First-principles data

formula; symmetry; system; theory; calculated energy gap [eV]
Si2HCl5; P21/c; +3.6% strain applied along the [001] axis; PBE0; 6.88